Simulation summary

## α-quartz SiO2(0001) with 9.7 F per nm², etch step (*O)SiF3 + F(g) → *O• + SiF4(g) (F• breaking the last Si-O back bond, from the Si side; once the site has reacted with 1 HF), 1.44 nm² cell
RPBE//r²SCAN+rVV10 results
remark: r2SCAN+rVV10 missed its lab check on barriers; semilocal DFT tends to lower or remove radicals' barriers
energy barrier from the adsorbed state: 0.17 eV
relative energy of the transition state, with the separated reactants as zero: 0.16 eV
reverse barrier from the adsorbed products: 1.44 eV
overall energy barrier, desorption included (largest energy rise from any state to any later state): 0.17 eV

## (110) surface of germanium with every outermost atom terminated by a single hydrogen atom, etch step (*Ge)(*GeH)2GeH + HF(g) + H2O(g) → (*GeH)2GeHF + *GeH + H2O(g) (HF breaking the Ge-Ge back bond, with H2O as the proton's relay), cell area 1.36 nm²
HSE06-D3(BJ)//r²SCAN+rVV10 with a ωB97M-V cluster correction results
remark: r2SCAN+rVV10 missed its lab check on barriers
activation energy E$_{a}$ with respect to the adsorbed reactant state: 1.86 eV
transition-state energy minus the sum of the isolated reactant energies: 1.24 eV
reverse barrier from the adsorbed products: 1.06 eV
overall activation energy (maximum energy rise from any state to any later state, desorption included): 1.86 eV

## clean InP(110) surface, reaction Ga(CH3)3(g) → Ga(CH3)2* + CH3* (dissociative adsorption; Ga(CH3)2 goes to the P atom and CH3 to the In atom) at two top atoms that face each other across a trough (bare In and bare P), cell area 1.47 nm²
rev-vdW-DF2//r²SCAN+rVV10 results
remark: r2SCAN+rVV10 missed its lab check on barriers
reaction barrier with respect to the adsorbed initial state: 0.07 eV
energy of the activated complex with the isolated reactants taken as zero: -0.95 eV
reverse activation energy: 0.02 eV
overall energy barrier (largest rise from any state to a subsequent one): 0.07 eV

## NH$_{2}$/NH-terminated β-Si$_{3}$N$_{4}$(0001) (6.0 NH$_{2}$/nm², 6.0 NH/nm²), etch step (*N)2(*NH)SiH + HF(g) + H2O(g) → (*N)2SiHF···*NH2 + H2O(g) (HF adding across the Si-N back bond (to *NH), with H2O as the proton's relay), cell area 1.50 nm²
HSE06-D3(BJ)//r²SCAN+rVV10 results
remark: r2SCAN+rVV10 missed its lab check on barriers
activation energy E$_{a}$ with respect to the adsorbed reactant state: 1.13 eV
overall activation energy (maximum energy rise from any state to any later state, desorption included): 1.33 eV

## dimer-reconstructed (100) face of Si$_{0.5}$Ge$_{0.5}$ with OH bound to each dimer's silicon atom and H to its germanium partner, alternating sides along the row, etch step (*Ge)2(*GeH)Si(OH) + HF(g) → (*Ge)(*GeH)SiF(OH) + *GeH (HF breaking the Si-Ge back bond), attack on the 2.38 Å bond of the Si with pre-reaction bonds to O (1.66 Å) and Ge (2.38, 2.39, 2.46 Å), in a cell of 1.22 nm²
HSE06-D3(BJ)//r²SCAN+rVV10 results
remark: r2SCAN+rVV10 missed its lab check on barriers; one random arrangement of the alloy
activation energy E$_{a}$ with respect to the adsorbed reactant state: 1.92 eV
transition-state energy minus the sum of the isolated reactant energies: 1.28 eV
reverse activation energy: 1.80 eV

## (10-14) facet of CoCl$_{2}$, ligand transfer Cl* + H(Me2amd) → Me2amd* + HCl (Me2amd = N,N'-dimethylacetamidinate), which hands Me2amd to a top Co atom (originally bonded to 5 Cl), 1.49 nm² supercell
HSE06-D3(BJ)//r²SCAN+rVV10 results
remark: r2SCAN+rVV10 missed its lab check on barriers; a lower path may exist; the saddle may be that of another motion
energy barrier from the adsorbed state: 1.82 eV
relative energy of the transition state, with the separated reactants as zero: 0.40 eV
reverse barrier from the adsorbed products: 0.00 eV

## α-AlF3(01-12) with one added AlF3 unit, ligand transfer F* + CCl4 → Cl* + CFCl3, which hands Cl to the added Al atom (originally bonded to 5 F), 1.92 nm² cell
ωB97M-V//r²SCAN+rVV10 results
remark: r2SCAN+rVV10 missed its lab check on barriers; a higher saddle may lie on the way; the barrier may be largely the molecule's release from another site
energy barrier from the adsorbed state: 1.49 eV
relative energy of the transition state, with the separated reactants as zero: 0.81 eV

## diamond (111) (H-terminated apart from the reacting site), reaction NH3(g) → NH2* + H* (dissociative adsorption) at two neighbouring top atoms (bare C and bare C), 0.88 nm² supercell
HSE06-D3(BJ)//r²SCAN+rVV10 results
remark: r2SCAN+rVV10 missed its lab check on barriers; a spin crossing wasn't calculated; its electronic state is in doubt
energy barrier measured from the adsorbed state: 0.63 eV
reverse activation energy: 3.77 eV

## adsorbate-free Ta(110), reaction Cl* + SiH3* → SiH3Cl (ligand's removal by a reducing agent's fragment; following SiH3Cl → SiH3* + Cl*; the grafted Si is bonded to four Ta of the surface), 1.23 nm² supercell
rev-vdW-DF2//r²SCAN+rVV10 results
remark: not checked against measurements; no saddle was found
ΔE‡: 3.52 eV

## adsorbate-free m-HfO$_{2}$(-111), etch step *HfCl + HCl(g) → *HfCl-Cl + H (on 1 O), where Cl is shared with Hf (HCl splitting its H-Cl bond; once the site has reacted with 1 HCl), 1.31 nm² supercell
rev-vdW-DF2//r²SCAN+rVV10 results
remark: not checked against measurements; a higher saddle may lie on the way; a lower path may exist; the saddle covers only a later part of the step
activation barrier relative to the initial state: 0.44 eV
relative energy of the transition state, with the separated reactants as zero: -0.53 eV

## amorphous Al2O3 with 7.2 OH per nm², reaction O-H* + Si2Cl6 → O-Si(SiCl3)Cl2* + HCl (first ligand exchange; SiCl3 = trichlorosilyl), 1.11 nm² cell
r²SCAN+rVV10 results
remark: this method missed its lab check on barriers; a higher saddle may lie on the way; one patch of a glass that a learned potential made; other bonds change too
energy barrier measured from the adsorbed state: 0.18 eV
ΔE‡ measured from the infinitely separated reactants: -1.17 eV
reverse barrier from the adsorbed products: 0.55 eV
overall activation energy, largest rise from any state to a later one, with desorption included: 0.45 eV

## otherwise hydrogen-covered 4H-SiC(000-1), reaction PH3(g) → PH2* + H* (dissociative adsorption) at two neighbouring top atoms (bare C and bare C), 0.98 nm² supercell
HSE06-D3(BJ)//r²SCAN+rVV10 results
remark: r2SCAN+rVV10 missed its lab check on barriers; a spin crossing wasn't calculated
energy barrier measured from the adsorbed state: 0.02 eV
ΔE‡ measured from the infinitely separated reactants: -1.91 eV
reverse activation energy: 2.36 eV

## fluorine-passivated Si(100)-2×1 surface with one fluorine atom on each dimer atom, etch step (*Si)SnF3 → *SiF + SnF2(g) (SnF2 leaving; once the site has reacted with 2 F2; Sn in place of the reacting Si atom), cell area 1.18 nm²
HSE06-D3(BJ)//r²SCAN+rVV10 results
remark: r2SCAN+rVV10 missed its lab check on barriers
E$_{act}$: 0.78 eV
overall activation energy (maximum energy rise from any state to any later state, desorption included): 1.13 eV

## hydroxylated (0001) slab of hexagonal La$_{2}$O$_{3}$ bearing 10.0 OH per square nanometer of surface, reaction O-H* + La(iPrCp)3 → O-La(iPrCp)2* + iPrCpH (first ligand exchange), 1.20 nm² supercell
HSE06-D3(BJ)//r²SCAN+rVV10 results
remark: r2SCAN+rVV10 missed its lab check on barriers; a higher saddle may lie on the way; crowded by its periodic images
energy barrier measured from the adsorbed state: 0.80 eV
ΔE‡ measured from the infinitely separated reactants: -1.94 eV
reverse barrier from the adsorbed products: 0.30 eV

## MgSiO$_{3}$ glass, reaction Mg-O + H2 → Mg-H + H-O of one molecule with one Mg-O bond, one scissile bond of 2.01 Å picked for a low-energy TS, attacked Mg centre bearing 4 O, departing O bearing 1 Si and 3 Mg at 88°, 91° and 122° to the scissile bond
PBE0-D3(BJ) on r²SCAN+rVV10 geometries results
remark: barely checked against measurements; a learned potential made the glass; other bonds change too; probably about 0.2 eV too low, to judge by coupled cluster on molecules; the search is unsure in glasses with a metal; a higher saddle may lie on the way
activation barrier ΔE‡ referenced to the molecule's most stable precursor state at the bond: 0.75 eV

## CaMgSi$_{2}$O$_{6}$ glass, reaction Ca-O + H2 → Ca-H + H-O of one molecule with one Ca-O bond, representative site with a 2.33 Å Ca–O bond, target Ca bound to 8 O, leaving O bound to 1 Si, 1 Mg and 2 Ca inclined at 84°, 91° and 140° to the bond
rev-vdW-DF2 on r²SCAN+rVV10 geometries results
remark: barely checked against measurements; a learned potential made the glass; other bonds change too; probably about 0.2 eV too low, to judge by coupled cluster on molecules; the search is unsure in glasses with a metal; includes the molecule's move from another atom, where it may react more easily
activation barrier ΔE‡ referenced to the molecule's most stable precursor state at the bond: 1.44 eV

## clean InN(0001) surface with indium adatoms in a (2×2) arrangement, reaction NH3(g) → NH2* + H* (dissociative adsorption; NH2 goes to the In rest atom and H to the In adatom) at an adatom and the nearest rest atom (bare In and bare In), 1.30 nm² supercell
rev-vdW-DF2//r²SCAN+rVV10 results
remark: r2SCAN+rVV10 missed its lab check on barriers; the path was followed in a higher electronic state
energy barrier measured from the adsorbed state: 1.41 eV

## amorphous TiSi2O6, reaction Si-O + H2O → Si-OH + H-O of one molecule with one Si-O bond, at one 1.66 Å bond picked for a low transition state, with the attacked Si bonded to 4 O, and the leaving O to 1 Si and 1 Ti at an angle of 142° to the bond
r²SCAN on r²SCAN+rVV10 geometries results
remark: barely checked against measurements; a learned potential made the glass; other bonds change too; probably about 0.2 eV too low, to judge by coupled cluster on molecules; the search is unsure in glasses with a metal
activation barrier ΔE‡ referenced to the molecule's most stable precursor state at the bond: 0.42 eV

## clean (010) face of beta-Ga$_{2}$O$_{3}$, etch step SOCl2(g) → Cl (on 2 Ga) + SOCl (on 1 Ga and 1 O) (SOCl2 breaking its S-Cl bond), cell area 1.37 nm²
HSE06-D3(BJ)//r²SCAN+rVV10 results
remark: not checked against measurements; the surface is metastable, as it has a lower form
activation energy E$_{a}$ with respect to the adsorbed reactant state: 0.06 eV
transition-state energy minus the sum of the isolated reactant energies: -1.16 eV
reverse activation energy: 2.10 eV

## amorphous SiO$_{2}$ network averaging 1/6 OH group per Si atom (model stoichiometry Si$_{36}$O$_{75}$H$_{6}$), reaction Si-OH + HBr → Si-Br + H2O of one molecule with one Si-OH bond, for the bond with the lowest-energy transition state found
r²SCAN on r²SCAN+rVV10 geometries results
remark: barely checked against measurements; the glass is a bond-switching model; probably about 0.2 eV too low, to judge by coupled cluster on molecules
activation barrier ΔE‡ referenced to the molecule's most stable precursor state at the bond: 0.79 eV

## otherwise bare AlAs(110), reaction Al(CH3)2* → AlCH3* + CH3* (decomposition of an adsorbed fragment; the group's CH3 moves to a surface Al atom that is bonded to its site, and its Al atom bonds to a surface As atom that is two bonds from its site) at two bonded surface atoms (Al-CH3 and As-Al(CH3)2), 1.36 nm² supercell
ωB97M-V//r²SCAN+rVV10 results
remark: r2SCAN+rVV10 missed its lab check on barriers; the surface rearranged as it relaxed
activation energy (largest minimum-to-saddle rise): 0.40 eV
reverse activation energy: 0.27 eV

## fluorinated wurtzite ZnO(10-10) with 11.9 F/nm², ligand transfer F* + B(NMe2)3 → NMe2* + BF(NMe2)2, which hands NMe2 to a top Zn atom (originally bonded to 4 F and 1 O), 1.34 nm² supercell
HSE06-D3(BJ)//r²SCAN+rVV10 results
remark: r2SCAN+rVV10 missed its lab check on barriers; a structure isn't fully relaxed; its electronic state is in doubt; other bonds change too; the path was followed in a higher electronic state; the surface is metastable, as it has a lower form
energy barrier from the adsorbed state: 0.95 eV
relative energy of the transition state, with the separated reactants as zero: 0.32 eV
reverse barrier from the adsorbed products: 1.23 eV

## (100) facet of LiF, ligand transfer F* + BCl3 → Cl* + BFCl2, which hands Cl to a top Li atom (originally bonded to 5 F), 1.18 nm² supercell
r²SCAN+rVV10 results
remark: this method missed its lab check on barriers; a lower path may exist; the saddle may be that of another motion
energy barrier from the adsorbed state: 0.54 eV
relative energy of the transition state, with the separated reactants as zero: -0.27 eV
reverse barrier (from the adsorbed state): 0.43 eV

## H-covered AlN(000-1), reaction SiH2Cl2(g) + H* → SiH2Cl* + HCl(g) (exchange with a surface group; the molecule's Cl atom bonds to the surface group's H atom, and the rest of the molecule stays on the surface) at a surface N atom, H on three top atoms in four, 1.00 nm² cell
rev-vdW-DF2//r²SCAN+rVV10 results
remark: not checked against measurements; a higher saddle may lie on the way
reaction barrier with respect to the adsorbed initial state: 3.07 eV
energy of the activated complex with the isolated reactants taken as zero: 1.57 eV
reverse barrier from the adsorbed products: 1.68 eV

## otherwise bare GaN(10-10), reaction In(CH3)2* + H* → InCH3* + CH4(g) (elimination from an adsorbed fragment; the group's CH3 leaves with the other site's H) at two bonded surface atoms (Ga-H and N-In(CH3)2), 1.32 nm² supercell
rev-vdW-DF2//r²SCAN+rVV10 results
remark: not checked against measurements; the surface rearranged as it relaxed
ΔE‡: 2.15 eV
reverse barrier from the adsorbed products: 2.04 eV

## adsorbate-free Al(111), reaction H2 → H* + H* (dissociative adsorption), 1.10 nm² supercell
r²SCAN+rVV10 results
remark: this method missed its lab check on barriers
energy barrier measured from the adsorbed state: 1.01 eV
ΔE‡ measured from the infinitely separated reactants: 0.99 eV
reverse activation energy: 0.56 eV

## adsorbate-free Rh(111), reaction NH3 → NH2* + H* (dissociative adsorption), 0.99 nm² supercell
rev-vdW-DF2//r²SCAN+rVV10 results
remark: r2SCAN+rVV10 missed its lab check on barriers; its electronic state is in doubt; r2SCAN+rVV10's magnetism here may be an artefact
energy barrier measured from the adsorbed state: 1.37 eV
ΔE‡ measured from the infinitely separated reactants: 0.24 eV
reverse activation energy: 1.20 eV

## bare RuO2(110), etch step CH3F(g) → CH3 (on 1 Ru) + F (on 1 Ru) (CH3F breaking its C-F bond), 1.18 nm² cell
r²SCAN+rVV10 results
remark: not checked against measurements; r2SCAN+rVV10's magnetism here may be an artefact
energy barrier from the adsorbed state: 1.41 eV
relative energy of the transition state, with the separated reactants as zero: 0.48 eV
reverse activation energy: 1.45 eV

## non-crystalline SiCN hydrogenated to 21 at.% H (cell formula Si$_{46}$N$_{32}$C$_{26}$H$_{28}$), reaction Si-N + HCl → Si-Cl + H-N of one molecule with one Si-N bond, for the bond with the lowest-energy transition state found
r²SCAN on r²SCAN+rVV10 geometries results
remark: barely checked against measurements; the glass is a bond-switching model; this glass's gap and easiest reactions may be those of defects; probably about 0.2 eV too low, to judge by coupled cluster on molecules; the molecule may have easier ways to react; the attacked bond doesn't fully break
activation barrier ΔE‡ referenced to the molecule's most stable precursor state at the bond: 0.19 eV

## amorphous Si$_{42}$C$_{10}$O$_{64}$ cell representing H-free SiOC with 9 at.% C, reaction Si-C + HBr → Si-Br + H-C of one molecule with one Si-C bond, for the bond with the lowest-energy transition state found
r²SCAN on r²SCAN+rVV10 geometries results
remark: barely checked against measurements; the glass is a bond-switching model; probably about 0.2 eV too low, to judge by coupled cluster on molecules; the molecule may have easier ways to react
activation barrier ΔE‡ referenced to the molecule's most stable precursor state at the bond: 1.38 eV

## TiO$_{2}$ termination of the clean tetragonal SrTiO$_{3}$(001) surface, etch step *OH + *OH → *O + H2O(g) (H2O forming from OH and a neighbouring OH; once the site has reacted with 2 HCl), 1.21 nm² supercell
ωB97M-V//r²SCAN+rVV10 results
remark: not checked against measurements; the initial surface may have a lower form
kinetic barrier: 1.00 eV
reverse barrier from the adsorbed products: 0.22 eV

## InF3(01-12), ligand transfer F* + AlCl(CH3)2 → CH3* + AlFCl(CH3), which hands CH3 to a top In atom (originally bonded to 6 F; already with 2 CH3 in place of as many F), 1.17 nm² cell
rev-vdW-DF2//r²SCAN+rVV10 results
remark: r2SCAN+rVV10 missed its lab check on barriers; a higher saddle may lie on the way; a lower path may exist; other bonds change too; the barrier may be largely the molecule's release from another site
energy barrier from the adsorbed state: 1.72 eV
relative energy of the transition state, with the separated reactants as zero: -0.60 eV
reverse barrier from the adsorbed products: 2.17 eV
overall energy barrier, desorption included (largest energy rise from any state to any later state): 2.53 eV